{"formula": "BiTaCl8", "sg": "C2/c", "xc": "rev-vdW-DF2", "formation enthalpy [eV atom⁻¹]": -1.30}
{"formula": "NiCrO4", "sg": "Cmcm", "xc": "r²SCAN+U", "formation enthalpy [eV atom⁻¹]": -1.56}
{"formula": "BaMnSc2S5", "sg": "Amm2", "xc": "r2SCAN", "formation enthalpy [eV atom⁻¹]": -2.03}
{"formula": "PdSi6", "sg": "P21/m", "xc": "r2SCAN", "formation enthalpy [eV atom⁻¹]": -0.09}
{"formula": "GeS3", "sg": "P1", "xc": "r²SCAN+rVV10", "formation enthalpy [eV atom⁻¹]": -0.27}
{"formula": "SrScO", "sg": "P4/nmm", "xc": "r2SCAN", "formation enthalpy [eV atom⁻¹]": -2.08}
{"formula": "AuSnF3", "sg": "P21/m", "xc": "r²SCAN+rVV10", "formation enthalpy [eV atom⁻¹]": -2.04}
{"formula": "Cu3IrO5", "sg": "P2/m", "xc": "r2SCAN", "formation enthalpy [eV atom⁻¹]": -0.74}
{"formula": "NiZrSnO6", "sg": "P212121", "xc": "r²SCAN+U+rVV10", "formation enthalpy [eV atom⁻¹]": -2.11}
{"formula": "Sb2SiSe7", "sg": "P31m", "xc": "r²SCAN+rVV10", "formation enthalpy [eV atom⁻¹]": -0.20}
{"formula": "CuFeHf2O6", "sg": "Pca21", "xc": "r²SCAN+U", "formation enthalpy [eV atom⁻¹]": -2.77}
{"formula": "PbSn6GeS8", "sg": "Cm", "xc": "r²SCAN+rVV10", "formation enthalpy [eV atom⁻¹]": -0.50}
{"formula": "SrRu2O4", "sg": "Cmmm", "xc": "r2SCAN", "formation enthalpy [eV atom⁻¹]": -1.64}
{"formula": "LaTa5N4", "sg": "P63/mmc", "xc": "r2SCAN", "formation enthalpy [eV atom⁻¹]": -1.06}
{"formula": "Ni2Rh2O5", "sg": "P1", "xc": "r²SCAN+U", "formation enthalpy [eV atom⁻¹]": -1.05}
{"formula": "scheelite ScVO4", "xc": "r2SCAN", "formation enthalpy [eV atom⁻¹]": -3.11}
{"formula": "Rb4Ho4TcGe", "sg": "P21/m", "xc": "r2SCAN", "formation enthalpy [eV atom⁻¹]": -0.21}
{"formula": "Y2TaTe5", "sg": "P-1", "xc": "r²SCAN+rVV10", "formation enthalpy [eV atom⁻¹]": -1.17}
{"formula": "ZnBeTe2", "sg": "Pna21", "xc": "r²SCAN+rVV10", "formation enthalpy [eV atom⁻¹]": -0.49}
{"formula": "BaHfSnTe5", "sg": "Pmc21", "xc": "r2SCAN", "formation enthalpy [eV atom⁻¹]": -0.90}
{"formula": "Ag2TiNbS4", "sg": "P3", "xc": "r²SCAN+rVV10", "formation enthalpy [eV atom⁻¹]": -1.03}
{"formula": "ScGaO", "sg": "P-1", "xc": "r2SCAN", "formation enthalpy [eV atom⁻¹]": -2.27}
{"formula": "Nb2Mn3Al", "sg": "P63/mmc", "xc": "r2SCAN", "formation enthalpy [eV atom⁻¹]": -0.19}
{"formula": "HgNbSe3", "sg": "P21", "xc": "r²SCAN+rVV10", "formation enthalpy [eV atom⁻¹]": -0.65}
{"formula": "Nb2Te3", "sg": "C2/m", "case": "spin-paired calculation", "xc": "r²SCAN+rVV10", "formation enthalpy [eV atom⁻¹]": -0.45}
{"formula": "Be15Al4O21", "sg": "P31m", "xc": "HSE06", "formation enthalpy [eV atom⁻¹]": -2.90}
{"formula": "TaN2", "sg": "Cmcm", "xc": "r2SCAN", "formation enthalpy [eV atom⁻¹]": -1.02}
{"formula": "ScZrF7", "sg": "Cmcm", "xc": "r²SCAN+rVV10", "formation enthalpy [eV atom⁻¹]": -4.12}
{"formula": "ZnCo2MnO4", "sg": "I-42m", "xc": "r²SCAN+U", "formation enthalpy [eV atom⁻¹]": -1.53}
{"formula": "Y4TiF16", "sg": "P21", "xc": "r²SCAN+rVV10", "formation enthalpy [eV atom⁻¹]": -4.30}
{"formula": "CoRhZrTe6", "sg": "P3m1", "xc": "r²SCAN+rVV10", "formation enthalpy [eV atom⁻¹]": -0.53}
{"formula": "AgAsSe3", "sg": "P212121", "xc": "r²SCAN+rVV10", "formation enthalpy [eV atom⁻¹]": -0.09}